Simulation summary

When Sc$_{2}$HfTe$_{4}$ (C2/m, monoclinic) is calculated with r2SCAN+rVV10, the absorption cross section per unit volume of a small sphere in water from 400 to 700 nm is 11 μm²/μm³ and the absorption cross section per unit volume of a small sphere in water from 700 to 1350 nm is 8.5 μm²/μm³.

When Sc$_{2}$CS (P6$_{3}$/mmc, hexagonal) is calculated with r²SCAN, the absorption cross section per unit volume of a small sphere in water from 400 to 700 nm is 12 μm²/μm³ and the absorption cross section per unit volume of a small sphere in water from 700 to 1350 nm is 2.3 μm²/μm³.

When Ca$_{2}$Pt$_{3}$CuSn$_{4}$ (P$\bar{4}$m2, tetragonal) is calculated with r²SCAN, the absorption cross section per unit volume of a small sphere in water from 400 to 700 nm is 29 μm²/μm³ and the absorption cross section per unit volume of a small sphere in water from 700 to 1350 nm is 5.8 μm²/μm³.

We ran r²SCAN on LaRh2Al5 (Immm) and found that its absorption cross section per unit volume of a small sphere in water from 400 to 700 nm is 21 μm²/μm³ and its absorption cross section per unit volume of a small sphere in water from 700 to 1350 nm is 5.5 μm²/μm³.

When PtBi$_{2}$Te (R$\bar{3}$m, rhombohedral) is calculated with r2SCAN+rVV10, the absorption cross section per unit volume of a small sphere in water from 400 to 700 nm is 10 μm²/μm³ and the absorption cross section per unit volume of a small sphere in water from 700 to 1350 nm is 2.2 μm²/μm³.

We ran r²SCAN on Zr$_{4}$MoPd$_{3}$ (P4/mmm, tetragonal) and found that its absorption cross section per unit volume of a small sphere in water from 400 to 700 nm is 19 μm²/μm³ and its absorption cross section per unit volume of a small sphere in water from 700 to 1350 nm is 4.8 μm²/μm³.

We ran r²SCAN on Ti$_{6}$Al$_{2}$C (Fm$\bar{3}$m, cubic) and found that its absorption cross section per unit volume of a small sphere in water from 400 to 700 nm is 14 μm²/μm³ and its absorption cross section per unit volume of a small sphere in water from 700 to 1350 nm is 5.4 μm²/μm³.

When PdF$_{4}$ (Cmce, orthorhombic) is calculated with r2SCAN+rVV10, the absorption cross section per unit volume of a small sphere in water from 400 to 700 nm is 7.0 μm²/μm³ and the absorption cross section per unit volume of a small sphere in water from 700 to 1350 nm is 8.4 μm²/μm³.

When LiMg$_{3}$Rh$_{2}$ (P$\bar{3}$m1, trigonal) is calculated with r²SCAN, the absorption cross section per unit volume of a small sphere in water from 400 to 700 nm is 24 μm²/μm³ and the absorption cross section per unit volume of a small sphere in water from 700 to 1350 nm is 5.2 μm²/μm³.

When MgAu$_{6}$ (P4/mmm, tetragonal) is calculated with r²SCAN, the absorption cross section per unit volume of a small sphere in water from 400 to 700 nm is 27 μm²/μm³ and the absorption cross section per unit volume of a small sphere in water from 700 to 1350 nm is 3.4 μm²/μm³.

We ran r²SCAN on Mg2IrAg2 (I4/mmm) and found that its absorption cross section per unit volume of a small sphere in water from 400 to 700 nm is 25 μm²/μm³ and its absorption cross section per unit volume of a small sphere in water from 700 to 1350 nm is 4.3 μm²/μm³.

We ran r²SCAN on Ta3V3C (Fd-3m) and found that its absorption cross section per unit volume of a small sphere in water from 400 to 700 nm is 11 μm²/μm³ and its absorption cross section per unit volume of a small sphere in water from 700 to 1350 nm is 3.8 μm²/μm³.